Relaxed structures from a DFT study of perovskite SrZrO3 with 1 Sr vacancy and 1 O vacancy in 8 formula units; lowest arrangement found, stress-free

They can include metastable forms, forms that only their symmetry keeps from distorting, and reference structures, such as a clean host or a free molecule. Many lattices were held, and may come from another functional. Learned potentials proposed many of the starting structures, and made any amorphous part.

A crystal, started in the perovskite structure (Sr7Zr8O23), loosely relaxed in PBEsol with the lattice free:
{"group": "Amm2", "cell": {"a": 8.215, "b": 11.616, "c": 11.514}, "sites": [["O", "2a", 0, 0, 0.7739], ["O", "2b", 0.5, 0, 0.1837], ["O", "2b", 0.5, 0, 0.71], ["O", "4d", 0, 0.242, 0.9506], ["O", "4e", 0.5, 0.2359, 0.0274], ["O", "8f", 0.187, 0.122, 0.1249], ["O", "8f", 0.2347, 0.1373, 0.6273], ["O", "8f", 0.2879, 0.1207, 0.8705], ["O", "8f", 0.2984, 0.1251, 0.3643], ["Sr", "2a", 0, 0, 0.9938], ["Sr", "2b", 0.5, 0, 0.4922], ["Sr", "2b", 0.5, 0, 0.9687], ["Sr", "4d", 0, 0.2368, 0.733], ["Sr", "4e", 0.5, 0.2327, 0.7427], ["Zr", "4c", 0.2458, 0, 0.7372], ["Zr", "4c", 0.2727, 0, 0.2366], ["Zr", "8f", 0.2471, 0.2499, 0.4901]]}

A crystal, started in the perovskite structure (23 O, 7 Sr and 8 Zr atoms), loosely relaxed in PBEsol with the lattice free:
38
Lattice="8.1526 -0.0111 -0.0297 -0.0111 8.1487 -0.0065 -0.0298 -0.0065 8.232" pbc="T T T"
O 2.385 5.71 -0.013
O 6.051 6.221 -0.004
Sr 7.842 0.006 0.106
O 8.095 2.324 1.752
O 5.708 4.058 1.842
O 0.032 5.816 1.932
Zr 2.095 6.098 1.878
Zr 2.009 2.024 2.015
Zr 6.023 1.995 2.012
Zr 6.047 6.094 2.062
O 1.645 8.105 2.055
O 6.391 8.125 2.274
O 4.009 1.876 2.46
O 2.177 4.145 2.47
O 3.99 6.297 2.62
Sr 0.001 3.971 3.908
Sr 4.165 4.028 4.002
O 1.594 1.967 4.079
O 6.382 2.237 4.088
O 6.424 5.78 4.098
Sr 4.099 0.071 4.173
Sr 8.059 0.098 4.191
O 2.166 8.057 5.733
O 5.984 8.11 5.747
O 1.721 4.153 5.782
O 4.05 5.828 5.797
O 4.034 2.279 5.87
Zr 1.992 2.021 6.101
Zr 6.107 6.089 6.138
Zr 6.085 1.98 6.15
Zr 2.084 6.096 6.313
O 6.294 4.031 6.418
O 0.047 6.387 6.423
O -0.018 1.718 6.497
Sr 4.214 3.906 8.038
Sr 8.098 3.991 8.145
O 5.891 1.854 8.207
O 2.154 2.426 8.195

A crystal, started in the perovskite structure (Sr7Zr8O23), relaxed in PBEsol with the lattice free:
{"group": "Pm", "cell": {"a": 8.155, "b": 8.221, "c": 8.182, "beta": 90.65}, "sites": [["O", "1a", 0.1787, 0, 0.206], ["O", "1a", 0.2638, 0, 0.8118], ["O", "1a", 0.7134, 0, 0.7274], ["O", "1a", 0.7813, 0, 0.284], ["O", "1b", 0.2054, 0.5, 0.7201], ["O", "1b", 0.7147, 0.5, 0.2012], ["O", "1b", 0.7803, 0.5, 0.786], ["O", "2c", 0.006, 0.3132, 0.2773], ["O", "2c", 0.2344, 0.3104, 0.017], ["O", "2c", 0.2593, 0.1974, 0.5032], ["O", "2c", 0.4922, 0.2086, 0.2369], ["O", "2c", 0.4951, 0.2652, 0.797], ["O", "2c", 0.749, 0.2658, 0.5038], ["O", "2c", 0.7734, 0.2126, 0.0052], ["O", "2c", 0.9964, 0.2139, 0.7444], ["Sr", "1a", 0.5131, 0, 0.4914], ["Sr", "1a", 0.5194, 0, 0.9869], ["Sr", "1a", 0.984, 0, 0.5175], ["Sr", "1a", 0.9851, 0, 0.9698], ["Sr", "1b", 0.4893, 0.5, 0.992], ["Sr", "1b", 0.9686, 0.5, 0.5201], ["Sr", "1b", 0.991, 0.5, 0.0133], ["Zr", "2c", 0.2392, 0.2271, 0.2516], ["Zr", "2c", 0.2473, 0.252, 0.751], ["Zr", "2c", 0.7404, 0.2544, 0.7521], ["Zr", "2c", 0.7457, 0.2544, 0.2525]]}

A crystal, started in the perovskite structure (Sr7Zr8O23), relaxed in r2SCAN+rVV10 with the lattice free:
{"group": "Pm", "cell": {"a": 8.179, "b": 8.236, "c": 8.202, "beta": 90.57}, "sites": [["O", "1a", 0.1812, 0, 0.2064], ["O", "1a", 0.2627, 0, 0.8108], ["O", "1a", 0.7153, 0, 0.7292], ["O", "1a", 0.7831, 0, 0.2816], ["O", "1b", 0.2064, 0.5, 0.72], ["O", "1b", 0.7155, 0.5, 0.203], ["O", "1b", 0.7784, 0.5, 0.7857], ["O", "2c", 0.0061, 0.312, 0.2775], ["O", "2c", 0.2344, 0.3098, 0.0168], ["O", "2c", 0.2591, 0.1976, 0.5031], ["O", "2c", 0.4923, 0.2089, 0.2362], ["O", "2c", 0.4949, 0.2641, 0.7956], ["O", "2c", 0.7473, 0.2645, 0.5037], ["O", "2c", 0.7728, 0.2149, 0.0053], ["O", "2c", 0.9963, 0.2161, 0.7439], ["Sr", "1a", 0.5125, 0, 0.494], ["Sr", "1a", 0.518, 0, 0.988], ["Sr", "1a", 0.9844, 0, 0.9716], ["Sr", "1a", 0.9851, 0, 0.5168], ["Sr", "1b", 0.491, 0.5, 0.9921], ["Sr", "1b", 0.969, 0.5, 0.5204], ["Sr", "1b", 0.9901, 0.5, 0.0121], ["Zr", "2c", 0.2398, 0.2279, 0.2518], ["Zr", "2c", 0.2473, 0.2523, 0.751], ["Zr", "2c", 0.7403, 0.2543, 0.7521], ["Zr", "2c", 0.7455, 0.2544, 0.2529]]}

A crystal, started in the perovskite structure (Sr7Zr8O23), relaxed in LDA with the lattice free:
{"group": "Pm", "cell": {"a": 8.083, "b": 8.151, "c": 8.118, "beta": 90.7}, "sites": [["O", "1a", 0.1748, 0, 0.2081], ["O", "1a", 0.2646, 0, 0.8144], ["O", "1a", 0.7112, 0, 0.7271], ["O", "1a", 0.78, 0, 0.2845], ["O", "1b", 0.2047, 0.5, 0.7195], ["O", "1b", 0.7145, 0.5, 0.1978], ["O", "1b", 0.7824, 0.5, 0.7859], ["O", "2c", 0.0056, 0.3151, 0.2801], ["O", "2c", 0.231, 0.3105, 0.0164], ["O", "2c", 0.2621, 0.1949, 0.5033], ["O", "2c", 0.492, 0.2088, 0.2336], ["O", "2c", 0.4953, 0.266, 0.8021], ["O", "2c", 0.7466, 0.2658, 0.5034], ["O", "2c", 0.7776, 0.2116, 0.0049], ["O", "2c", 0.9965, 0.2122, 0.741], ["Sr", "1a", 0.5154, 0, 0.4886], ["Sr", "1a", 0.5212, 0, 0.9869], ["Sr", "1a", 0.9854, 0, 0.5157], ["Sr", "1a", 0.9877, 0, 0.9679], ["Sr", "1b", 0.4865, 0.5, 0.9943], ["Sr", "1b", 0.9675, 0.5, 0.5222], ["Sr", "1b", 0.9894, 0.5, 0.0143], ["Zr", "2c", 0.2387, 0.2275, 0.2519], ["Zr", "2c", 0.2478, 0.2518, 0.7511], ["Zr", "2c", 0.7402, 0.2543, 0.7524], ["Zr", "2c", 0.7464, 0.2547, 0.2519]]}
